DFT results

HfO2: monoclinic HfO2 with 2 F and 1 N added, and 2 O removed, in charge state −1, structure a1d18b was studied in PBEsol, where its energy difference ΔE with respect to the starting configuration equals -1.05 eV.
Within PBEsol, the silicon (001) surface after addition of 2 F and 1 Si (geometry 648328) is found to have an energy difference ΔE with respect to the starting configuration of -3.01 eV.